We ran rVV10 on TiSn2Se6 (C2/m) (remark: without LO-TO splitting) and found that its highest phonon wavenumber at q = 0 (without LO–TO splitting) is 243 cm⁻¹.
We ran HSE06 on Mg2CoSn (P6_3/mmc) (remark: without LO-TO splitting) and found that its highest phonon wavenumber at q = 0 (without LO–TO splitting) is 295 cm⁻¹.